First-principles data

LDA predicts that a neutral Ba vacancy defect (Vac_Ba) in Ba2ScBiO6 (barium scandium bismuth oxide) in R-3, no. 148 (30-atom supercell, referenced to the pure elements) (remark: doubtful: it includes the strain energy of another functional's geometry) has a defect formation energy of 10.31 eV. r²SCAN predicts that a neutral Pt vacancy defect (Vac_Pt) (site 5 of 5) in Mo-Co-Pt compound MoCoPt14 in P4/mmm, no. 123 (32-atom supercell, referenced to the pure elements) has a defect formation energy of 1.21 eV. SevenNet-0 (machine-learned potential) predicts that a neutral In-on-Au antisite in AuAg8In3 in P3m1 (48-atom cell, from the pure elements) has a defect formation energy of -0.44 eV. mBEEF gives neutral He at an interstitial site (He_i) in Pd-Ag-Sn compound Pd2AgSn in P4/mmm, no. 123 (32-atom supercell, referenced to the pure elements) (remark: doubtful: it includes the strain energy of another functional's geometry) a defect formation energy of 2.75 eV. r²SCAN predicts that a neutral Ta vacancy defect (Vac_Ta) (next to 4 C and 2 N) in Ta4WC2N3 in Cm, no. 8 (30-atom supercell, referenced to the pure elements) has a defect formation energy of 5.34 eV. PET-OMAD-S (machine-learned potential) predicts that neutral B at an interstitial site (B_i) in Al5Ge (aluminum germanide) in Cmmm, no. 65 (36-atom supercell, Ge-rich conditions) has a defect formation energy of 0.92 eV. PBEsol gives a neutral Zn vacancy (14-fold site) in TaCu2Zn3 in P4/mmm (24-atom cell, from the pure elements) a defect formation energy of 1.52 eV. PBEsol predicts that a neutral Y vacancy in YHfPt6 in P4/mmm (32-atom cell, from the pure elements) has a defect formation energy of 5.61 eV. r²SCAN predicts that a neutral Ta vacancy defect (Vac_Ta) (site 1 of 2) in Ti2CrTa3C6 (titanium chromium tantalum carbide) in C2/m, no. 12 (24-atom supercell, referenced to the pure elements) (remark: doubtful: it includes the strain energy of another functional's geometry) has a defect formation energy of 5.96 eV. HSE06 gives a neutral Nb-on-Mo antisite (Nb_Mo) (next to 6 As) in NbMo3As6 (niobium molybdenum arsenide) in Cm, no. 8 (30-atom supercell, referenced to the pure elements) (remark: doubtful: it includes the strain energy of another functional's geometry) a defect formation energy of -0.47 eV. SevenNet-0 (machine-learned potential) gives a neutral P vacancy defect (Vac_P) (site 1 of 4) in Ga4Al3P7 (gallium aluminum phosphide) in Imm2, no. 44 (28-atom supercell, referenced to the pure elements) a defect formation energy of 3.02 eV. r²SCAN gives neutral Cu at an interstitial site (Cu_i) in melilite-type Sr2MnSi2O7 (48-atom supercell, referenced to the pure elements) a defect formation energy of 3.19 eV. HSE06 gives a neutral Rh-on-Nb antisite (Rh_Nb) in Nb-Rh-Pt-Pd compound NbRhPtPd in I-4m2, no. 119 (32-atom supercell, referenced to the pure elements) (remark: doubtful: it includes the strain energy of another functional's geometry) a defect formation energy of 2.59 eV. optB86b-vdW predicts that a neutral Ga vacancy defect (Vac_Ga) (site 3 of 5) in InGa5As3Sb3 in Pmm2, no. 25 (24-atom supercell, referenced to the pure elements) (remark: doubtful: it includes the strain energy of another functional's geometry) has a defect formation energy of 1.39 eV. HSE06 predicts that a neutral Sn vacancy (site 1 of 4) in Sn4GeSi9 in Cm (42-atom cell, from the pure elements) (remark: doubtful: it includes the strain energy of another functional's geometry) has a defect formation energy of -0.18 eV. r2SCAN+D3(BJ) gives a neutral Hg vacancy defect (Vac_Hg) in mercurous sulfate in P2/c, no. 13 (28-atom supercell, referenced to the pure elements) a defect formation energy of 2.39 eV. r2SCAN+D3(BJ) predicts that a neutral Se vacancy defect (Vac_Se) (next to 3 Mo) in a sheet of NbMo2Se6 (niobium molybdenum selenide) (27-atom supercell, referenced to the pure elements) (remark: doubtful: it includes the strain energy of another functional's geometry) has a defect formation energy of 3.09 eV. HSE06 predicts that a neutral Rh vacancy defect (Vac_Rh) (site 2 of 4) in kingstonite (Rh3S4) (42-atom supercell, S-rich conditions) (remark: doubtful: it includes the strain energy of another functional's geometry) has a defect formation energy of 2.83 eV. HSE06 gives a neutral In vacancy defect (Vac_In) (next to 1 As and 3 P) in In4P3As in Pmm2, no. 25 (32-atom supercell, referenced to the pure elements) (remark: doubtful: it includes the strain energy of another functional's geometry) a defect formation energy of 5.26 eV. PBEsol gives a neutral F vacancy in K2VFCl4 in P4/mmm (32-atom cell, from the pure elements) a defect formation energy of 5.00 eV. HSE06 predicts that a neutral Hf-on-Zn antisite (Hf_Zn) in Sc-Hf-Rh-Zn compound ScHfRhZn in F-43m, no. 216 (32-atom supercell, referenced to the pure elements) (remark: doubtful: it includes the strain energy of another functional's geometry) has a defect formation energy of 2.32 eV. r²SCAN predicts that a neutral Ag interstitial (Ag_i) in Ag2CuSnSe4 (silver copper tin selenide) in I-4, no. 82 (32-atom supercell, referenced to the pure elements) has a defect formation energy of 0.19 eV. r²SCAN predicts that a neutral F vacancy defect (Va_F) (3-fold site) in V2OF4 in P-1, no. 2 (28-atom supercell, referenced to the pure elements) has a defect formation energy of 6.11 eV. r²SCAN predicts that a neutral La vacancy defect (Vac_La) (3-fold site) in La5Ir2Sb (lanthanum iridium antimonide) in Fmmm, no. 69 (32-atom supercell, referenced to the pure elements) has a defect formation energy of 1.68 eV.